Calculated properties

Calculations on Ga on Si's site next to N on O's site in alpha-quartz SiO2 (P3221) (charge -1, spin 1/2, about C1 symmetry, nucleus: O with 2 Si at 1.60 to 1.62 Å, 2.68 Å from the atom with the most spin) with HSE06 yield a smallest-magnitude principal value of the ¹⁷O hyperfine tensor of -2.81 MHz, an intermediate-magnitude principal value of the ¹⁷O hyperfine tensor of -3.30 MHz, a largest-magnitude principal value of the ¹⁷O hyperfine tensor of -7.05 MHz and a core contribution to the ¹⁷O Fermi contact term of 0.70 MHz.

With HSE06, we obtain for chromium incorporated on the hafnium sublattice in monoclinic hafnium dioxide (charge -1, spin 3/2, about C1 symmetry, nucleus: O with 1 Cr at 1.94 Å and 2 Hf at 2.04 to 2.05 Å, 1.94 Å from the atom with the most spin) a smallest-magnitude principal value of the ¹⁷O hyperfine tensor of -0.27 MHz, an intermediate-magnitude principal value of the ¹⁷O hyperfine tensor of 1.25 MHz, a largest-magnitude principal value of the ¹⁷O hyperfine tensor of 6.71 MHz and a core contribution to the ¹⁷O Fermi contact term of -0.48 MHz.